First-principles data

r2SCAN+rVV10 gives C₁₄H₁₆MnN₂O₆ (P2₁/c, monoclinic) a magnetisation of 0.17 T.